Simulation summary

According to PET-OMat-S (machine-learned potential), CoPtNi [P3m1] has a C44 of 78.64 GPa, a νH of 0.298, a longitudinal wave speed cL in a polycrystal of 4.990 km s⁻¹, a speed of sound (shear waves, polycrystal) of 2.678 km s⁻¹ and a Debye temperature derived from elastic moduli of 380.9 K.
According to DFT-PBE, Ti3Cr3S (titanium chromium sulfide) [Cm] has a density of electronic states g(E) within roughly 0.2 eV on either side of the Fermi level of 0.745 states/eV per atom.